the Σ7 (321)[-111] symmetric tilt grain boundary in fluorite NiSi2 by DFT (r2SCAN) → minimum Ni-Ni internuclear distance 2.64 Å, nearest-neighbor Ni-Si distance (shortest) 2.23 Å, minimum Si-Si internuclear distance 2.48 Å
NiSi (space group No. 62), MnP-type structure, axes b < a < c, in compression along [100], other stresses relaxed by DFT (r2SCAN) → minimum Ni–Ni distance at maximum stress among atoms that are neighbors in the unstrained crystal 2.31 Å, maximum Ni-Ni distance at maximum stress among pairs that are neighbors at zero strain 2.91 Å, shortest interatomic distance d(Ni–Si) at the highest stress for pairs that were neighbours before straining 2.26 Å, longest Ni-Si distance at maximum stress among pairs that are neighbours in the undeformed lattice 2.38 Å, minimum Si–Si distance at maximum stress among atoms that are neighbors in the unstrained crystal 2.65 Å, maximum Si-Si distance at maximum stress among pairs that are neighbors at zero strain 2.65 Å